With PBEsol, we obtain for the (11-20) facet of rhombohedral Zn4MgTe5 [R3m] (4.3 Å film) a valence band maximum below the vacuum level of 5.4 eV.

Calculations on P incorporated on the Te sublattice (PTe) in cubic K3SbTe4 [I-43m] (1 in 16) with PBEsol yield a lattice parameter a of 8.357 Å, a mean dopant–nearest-neighbour distance of 2.435 Å and a change in cell volume per atom of -1.561 %.

Calculations on the (0 1 0) facet of orthorhombic Cd3Se2S [Cmc21] (11.0 Å film) with r²SCAN yield a surface energy γ of 0.4 J/m2.

With PET-OMAD-S+D3(BJ) (machine-learned potential), we obtain for trigonal Bi2Sb4Te9 [P-3m1] a bulk modulus of 46 GPa.

With r²SCAN, we obtain for the (0 0 1) facet of orthorhombic MoTi2Si6 [C222] (12.9 Å film) a density of states within about 0.2 eV of the Fermi energy of 0.577 states/eV per atom.

Calculations on In incorporated on the Si sublattice (InSi) in 3C-SiC (1 in 27) with PBE (remark: doubtful: it includes the strain energy of another functional's geometry) yield a ΔE_sub of 4.4 eV.

With PBE, we obtain for the (0 1 0) facet of monoclinic ZrHfO4 [Pc] (10.5 Å film) (remark: doubtful: it includes the strain energy of another functional's geometry) a surface energy γ of 1.1 J/m2.

With PBEsol, we obtain for the (1 0 0) facet of orthorhombic SbGa2P2As [Imm2] (3.9 Å film) (remark: doubtful: it includes the strain energy of another functional's geometry) a surface energy γ of 0.7 J/m2.

Calculations on a neutral Cl antisite on the Br site (ClBr) in orthorhombic Na2Ag2Cl3Br [Pmm2] (under +2.4% of biaxial strain in the (001) plane (on the ordered crystal's own axes), 32-atom cell, from the pure elements) with LDA (remark: doubtful: it includes the strain energy of another functional's geometry) yield a formation energy of -0.1 eV.

Calculations on the (100) surface of Ti3VCN [Imm2] (6.1 Å film) with PBE yield a computed electronic band gap of 0.0 eV.

In the lab, La2O3 (P-3m1) shows a formation enthalpy of -428.7 kcal/mol (hexagonal, 298.15 K). Calculations on hexagonal La2O3 [P-3m1] with PBEsol+D3(BJ) (remark: doubtful: it includes the strain energy of another functional's geometry) yield an E_form of -3.5 eV/atom.

Calculations on a 2D sheet of monoclinic TaInS2Se2 [Pm] (2 layers) with HSE06 (remark: doubtful) yield a conduction band minimum below the vacuum level of 5.4 eV.

Calculations on a 2D sheet of rhombohedral CdPTe3 [R-3] (2 layers) with rev-vdW-DF2 yield a conduction band minimum below the vacuum level of 4.7 eV.

Calculations on rhombohedral CdGePAs [R3m] with PBEsol yield an E_form of 0.0 eV/atom.

With PBE, we obtain for AlB2-type ScB2 [P6/mmm] a density of states within about 0.4 eV of the Fermi energy of 0.300 states/eV per atom, a ħω_p (directional average) of 5.533 eV, an intraband plasma energy for polarisation parallel to the basal plane of 5.644 eV, a free-carrier plasma energy in the c direction of 5.305 eV, a bulk resistivity × MFP, directional mean of 10.01 10⁻¹⁶ Ω m² and a basal-plane ρλ of 9.500 10⁻¹⁶ Ω m².

Calculations on β-InSe with MACE-MPA-0+D3(BJ) (machine-learned potential) yield a mean atomic volume of 30 Å³/atom.